PBEsol ΔSCF on HSE06 geometries run on pseudomorphic Si/Si₀.₇₅Ge₀.₂₅(001), Si atom (bonded to 4 Si at 2.36 to 2.37 Å; 2.9 Å from the defect's centre; 2.0 Å into the Si from the interface) at interstitial H (charge -1; 1.9 Å into the Si from the interface) in a stack (remark: atoms' shifts narrowly missed their lab check; one small model of the interface; the frozen core made Si's shifts 12% too large in test molecules; includes this model's interface dipole) finished: core-level Si 2p binding-energy shift (relative to the mean line inside the Si0.75Ge0.25 without the defect) = -0.24 eV, initial-state part of the Si 2p shift (relative to the mean line inside the Si0.75Ge0.25 without the defect) = -0.26 eV, final-state (screening) part of the Si 2p shift (relative to the mean line inside the Si0.75Ge0.25 without the defect) = 0.02 eV
HSE06 ΔSCF run on SiO₂/Si(110), Si atom (bonded to 3 Si at 2.35 to 2.39 Å and 1 As at 2.45 Å; bonded to the added As; 0.9 Å into the Si from the interface) at a Si dangling bond (backed by two O and one Si) with As in place of the Si (charge 0; 1.5 Å into the amorphous SiO2 from the interface) in a stack (remark: atoms' shifts narrowly missed their lab check; one small model of the interface; the frozen core made Si's shifts 12% too large in test molecules) finished: core-level Si 2p binding-energy shift (relative to the same atom without the defect) = 0.13 eV
HSE06 ΔSCF run on Si₃N₄/Si(001), Si atom (bonded to 3 Si at 2.33 to 2.38 Å; 2.3 Å from the defect's centre; 2.6 Å into the Si from the interface) at interstitial H (charge -1; 1.0 Å into the Si from the interface) in a stack (remark: atoms' shifts narrowly missed their lab check; one small model of the interface; the frozen core made Si's shifts 12% too large in test molecules) finished: core-level Si 2p binding-energy shift (relative to the mean line inside the Si without the defect) = -1.24 eV
r2SCAN ΔSCF on HSE06 geometries run on coherent Si₀.₅Ge₀.₅/Si(001) heterostructure with Si₀.₅Ge₀.₅ strained to the substrate, Si atom (bonded to 4 Si at 2.34 to 2.60 Å; 2.1 Å from the defect's centre; 7.7 Å into the Si0.5Ge0.5 from the other interface) at a Ge vacancy (charge -2; 7.8 Å into the Si0.5Ge0.5 from the interface) in a stack (remark: atoms' shifts narrowly missed their lab check; one small model of the interface; the frozen core made Si's shifts 12% too large in test molecules) finished: core-level Si 2p binding-energy shift (relative to the mean line inside the Si0.5Ge0.5 without the defect) = -0.77 eV
HSE06 ΔSCF run on HfSiO4 on Si(001), Si atom (bonded to 3 O at 1.60 to 1.65 Å and 1 Si at 2.39 Å; 1.3 Å from the defect's centre; 6.2 Å into the amorphous HfSiO4 from the interface) at an O vacancy (charge 0; 5.7 Å into the amorphous HfSiO4 from the interface) in a stack (remark: atoms' shifts narrowly missed their lab check; one small model of the interface; the frozen core made Si's shifts 12% too large in test molecules) finished: core-level Si 2p binding-energy shift (relative to the same atom without the defect) = -0.53 eV
r2SCAN ΔSCF on HSE06 geometries run on SiO₂ on the basal planes of 4H-SiC, Si atom (bonded to 4 C at 1.78 to 1.93 Å; 2.3 Å from the defect's centre; 4.4 Å into the 4H-SiC from the interface at the Si face (0001) of 4H-SiC) at a Si vacancy (charge -2; 5.8 Å into the 4H-SiC from the interface at the Si face (0001) of 4H-SiC) in a stack (remark: atoms' shifts narrowly missed their lab check; one small model of the interface; the frozen core made Si's shifts 12% too large in test molecules) finished: core-level Si 2p binding-energy shift (relative to the mean line inside the 4H-SiC without the defect) = -0.78 eV
PBEsol ΔSCF on HSE06 geometries run on SiO₂-capped Si₀.₇₅Ge₀.₂₅(001) pseudomorphically strained to silicon, Si atom (bonded to 3 Si at 2.32 to 2.36 Å and 1 Ge at 2.40 Å; 3.9 Å from the defect's centre; 6.3 Å into the Si0.75Ge0.25 from the interface) at a Ge vacancy (charge 0; 6.3 Å into the Si0.75Ge0.25 from the interface) in a stack (remark: atoms' shifts narrowly missed their lab check; one small model of the interface; the alloy is an ordered stand-in; the frozen core made Si's shifts 12% too large in test molecules) finished: core-level Si 2p binding-energy shift (relative to the same atom without the defect) = -0.26 eV, initial-state part of the Si 2p shift (relative to the same atom without the defect) = -0.19 eV, final-state (screening) part of the Si 2p shift (relative to the same atom without the defect) = -0.07 eV
PBEsol ΔSCF on HSE06 geometries run on Si₂N₂O/Si(001), Si atom (bonded to 3 N at 1.64 to 1.85 Å and 1 O at 1.66 Å; 0.0 Å from the defect's centre; 3.6 Å into the amorphous Si2N2O from the interface) at a Si dangling bond (backed by two N and one O) (charge +1; 3.6 Å into the amorphous Si2N2O from the interface) in a stack (remark: atoms' shifts narrowly missed their lab check; one small model of the interface; the frozen core made Si's shifts 12% too large in test molecules) finished: core-level Si 2p binding-energy shift (relative to the same atom without the defect) = 1.43 eV, initial-state part of the Si 2p shift (relative to the same atom without the defect) = 1.51 eV, final-state (screening) part of the Si 2p shift (relative to the same atom without the defect) = -0.08 eV